First-principles data

Within SevenNet-l3i5 (machine-learned potential), the (100) surface of Pb2SnTiO6 (space group I4/m) (11.4 Å film) is found to have a surface energy of 0.75 J/m2.
Within PBE, a neutral Ni vacancy in CoNiSi4 (space group R-3m) (24-atom cell) is found to have a density of states within about 0.4 eV of the Fermi level of 0.260 states/eV per atom.
Within SevenNet-0 (machine-learned potential), a tetragonal MoO2(001) slab (film thickness 7.9 Å) is found to have a surface energy of 1.62 J/m2.
Within AM05, a bcc Fe(111) slab (space group #229) (film thickness 7.2 Å) is found to have a net moment of 2.41 μB/atom.
a Sc2AlN3(001) slab (space group #71) (film thickness 4.6 Å) was studied in PBE, where its work function equals 3.24 eV.
a B20 RuSi(001) slab (film thickness 7.0 Å) was studied in PBEsol, where its surface energy equals 2.45 J/m2.
Within PBEsol, a tetragonal WSi2(110) slab (space group #139) (film thickness 13.6 Å) is found to have a surface energy of 2.54 J/m2.
Within PBE+D3, SnGeSi4N8 (space group Pm) is found to have a calculated widest gap near the Fermi level of 2.693 eV and a calculated gap between filled and empty levels of 2.693 eV.
Within PET-MAD-S 1.6 (machine-learned potential), the (100) surface of Ga4AlAs5 (space group Imm2) (4.0 Å film) is found to have a surface energy of 0.59 J/m2.
TaWS3Se (space group #156) was studied in LDA (remark: doubtful), where its density of states within about 0.4 eV of the Fermi level equals 0.346 states/eV per atom.
ScGa2AlN4 (space group #156) was studied in HSE06, where its calculated widest gap near the Fermi level equals 3.572 eV and its calculated gap between filled and empty levels equals 3.572 eV.
Within PBEsol, a thin (10-10)-oriented layer of BP (≈8 Å thick, B → Al substitution at the outermost B sites) is found to have a mean distance to the nearest neighbour of 2.017 Å, a height between the outermost atoms of 7.646 Å and a distance from a replaced site to the nearest atom of the rest of the film of 2.386 Å.
Within SCAN, gold substituting for germanium (AuGe) in GeSb2Te4 (space group #160) (substituted fraction x = 1/4) (remark: doubtful: it includes the strain energy of another functional's geometry) is found to have a substitution energy of 0.21 eV.
Within HSE06@PBE, an AgHF2(11-20) slab (space group #166) (film thickness 3.7 Å) is found to have a calculated band gap of 4.51 eV.
a Zr2Ni(101) slab (space group #140) (film thickness 6.0 Å) was studied in PBEsol, where its mean distance to the nearest neighbour equals 2.584 Å, its distance between the film's outermost nuclei equals 4.514 Å and its shortest distance between two atoms equals 2.537 Å.
Gold substituting for platinum (AuPt) in PtNiSi2 (space group #99) (with 25% gold) was studied in LDA, where its density of states within about 0.4 eV of the Fermi level equals 0.331 states/eV per atom.
Within r²SCANh, a neutral vacant aluminum site (VAl) (next to 1 As and 3 P) in InAl2P2As (space group #156) (24 atoms per supercell) (remark: doubtful: the moment doesn't fit the electron count, so bands are partly filled on this k-mesh) is found to have a calculated widest gap near the Fermi level of 1.158 eV, a calculated gap between filled and empty levels of 0.000 eV, a net spin moment of the cell of 1.5 μB and a largest spin moment on one atom of 0.242 μB.
Within PBE, a thin (010)-oriented layer of TiSi (thickness: approx. 7 Å) is found to have a lattice constant a of 5.008 Å, a lattice constant b of 6.532 Å, a mean distance to the nearest neighbour of 2.456 Å and a height between the outermost atoms of 5.681 Å.
Carbon substituting for nitrogen (CN) (next to 6 Nb) in TaNb3N4 (space group #8) (substituted fraction x = 1/12) was studied in PBEsol, where its density of states within about 0.4 eV of the Fermi level equals 0.256 states/eV per atom.
Within PET-OMAD-S (machine-learned potential), a MoSi2-type Ti2Pd(110) slab (space group #139) (film thickness 6.6 Å) is found to have a surface energy of 1.95 J/m2.
Sulfur substituting for nitrogen (SN) (next to 6 Ti) in Ti3InN4 (space group #221) (substituted fraction x = 1/16) was studied in PBEsol (remark: doubtful), where its substitution energy equals 0.75 eV.
Within PW91, a Hf2PtNiSn2(11-20) slab (space group #160) (film thickness 8.7 Å) (remark: doubtful: it includes the strain energy of another functional's geometry) is found to have a surface energy of 1.89 J/m2.
an AlSb(110) slab (film thickness 13.1 Å) was studied in PBEsol, where its mean distance to the nearest neighbour equals 2.661 Å, its distance between the film's outermost nuclei equals 11.47 Å and its shortest distance between two atoms equals 2.645 Å.
an IrCoSi2(100) slab (space group #4) (film thickness 9.1 Å) was studied in PBE (remark: doubtful: it includes the strain energy of another functional's geometry), where its surface energy equals 2.12 J/m2.
an In2O3(001) slab (space group #15) (film thickness 5.3 Å) was studied in r²SCAN (remark: doubtful: it includes the strain energy of another functional's geometry), where its surface energy equals 0.77 J/m2.
Indium substituting for silicon (InSi) in CaAl2Si2 (space group #164) (substituted fraction x = 1/12) was studied in PBEsol, where its lattice constant a equals 4.149 Å, its lattice constant c equals 7.077 Å, its mean distance from the doped site to its 4 nearest neighbours equals 2.690 Å and its change in volume per atom equals 1.897 %.
Within PBEsol, Sn2FeTaO6 (space group #225) (remark: not the ground state) is found to have a net moment of 0.49 μB/atom.
The (001) surface of rutile HfO2 (space group P42/mnm) (11.2 Å film) was studied in PBEsol, where its ionization energy equals 5.49 eV.
InGaS2 (space group R3m) was studied in PET-MAD-S 1.6+D3(BJ) (machine-learned potential), where its bulk modulus equals 35 GPa.
Within HSE06@PBE, a nanosheet of WMoO6 (space group #31) (1 ML) (remark: doubtful) is found to have an electron affinity of 6.56 eV.
Within PBE+D3(BJ), a nanosheet of 2H-TaS2 (1 ML) is found to have a mean distance to the nearest neighbour of 2.474 Å, a height between the outermost atoms of 3.140 Å and a lattice constant a of 3.311 Å.
Within PBE, a Ga2InPAs2(100) slab (space group #119) (film thickness 6.1 Å) is found to have an electron affinity of 4.81 eV.